TaNb2Mn [Immm]
functional: DFT-HSE06
average DOS within approximately ±0.2 eV of the Fermi level: 0.430 states/eV per atom
avg. Fermi velocity v<sub>F</sub>: 6.267 10⁵ m/s

Sc<sub>2</sub>HfTe<sub>4</sub> [Cmmm], +1% biaxial strain in the (001) plane
functional: DFT-PBEsol
average DOS within approximately ±0.2 eV of the Fermi level: 0.579 states/eV per atom
E<sub>strained</sub> − E<sub>unstrained</sub>: 1.890 meV/atom
average in-plane normal stress (+ tensile, − compressive): 1.099 GPa

YAuNiGe<sub>2</sub> [I-4m2], on the lattice of YCuNiGe2
functional: DFT-r2SCAN
average DOS within approximately ±0.2 eV of the Fermi level: 0.358 states/eV per atom
direction-averaged ω<sub>p</sub>: 5.223 eV
ħω_p,ab: 4.633 eV
intraband plasma energy for polarisation parallel to the c axis: 6.238 eV
product of resistivity and electron mean free path, averaged over directions: 12.83 10⁻¹⁶ Ω m²
in-plane ρ<sub>0</sub> × λ (⊥ c): 15.83 10⁻¹⁶ Ω m²

Ag<sub>3</sub>BiTe<sub>4</sub> [I-42m]
functional: r²SCAN+SOC
average DOS within approximately ±0.2 eV of the Fermi level: 0.477 states/eV per atom

SrPtBi<sub>2</sub> [Cmmm]
functional: DFT-PBEsol
average DOS within approximately ±0.2 eV of the Fermi level: 0.226 states/eV per atom
Hill shear modulus: 16.27 GPa
aggregate Young's modulus Y (VRH): 44.26 GPa
Poisson's ratio (Hill): 0.360
polycrystalline longitudinal elastic wave velocity v<sub>l</sub>: 2.725 km s⁻¹
isotropic aggregate V<sub>S</sub>: 1.276 km s⁻¹

ordered Mo<sub>0.5</sub>W<sub>1.5</sub>Ta [P-3m1]
functional: r²SCAN+SOC
average DOS within approximately ±0.2 eV of the Fermi level: 0.401 states/eV per atom

YPdGa<sub>2</sub>Al<sub>4</sub> [P4/mmm]
functional: HISS
average DOS within approximately ±0.2 eV of the Fermi level: 0.140 states/eV per atom

LaTi<sub>2</sub>NiPd [I4mm]
functional: DFT-HSE06
average DOS within approximately ±0.2 eV of the Fermi level: 0.699 states/eV per atom
Hill shear modulus: 29.48 GPa
aggregate Young's modulus Y (VRH): 80.47 GPa
C<sub>11</sub>: 160.1 GPa
C<sub>12</sub>: 78.94 GPa
C<sub>13</sub>: 79.46 GPa

ordered PbGe<sub>0.5</sub>Si<sub>3.5</sub> [Imm2]
functional: vdW-DF-cx
average DOS within approximately ±0.2 eV of the Fermi level: 0.079 states/eV per atom

Zn3Al5 [R-3m]
functional: DFT-r2SCAN
remark: doubtful
average DOS within approximately ±0.2 eV of the Fermi level: 0.378 states/eV per atom

TaRh<sub>2</sub>B<sub>4</sub> [Immm]
functional: DFT-r2SCAN
average DOS within approximately ±0.2 eV of the Fermi level: 0.209 states/eV per atom

La2AuSb [P4/mmm]
functional: AM05
average DOS within approximately ±0.2 eV of the Fermi level: 1.004 states/eV per atom
avg. Fermi velocity v<sub>F</sub>: 2.903 10⁵ m/s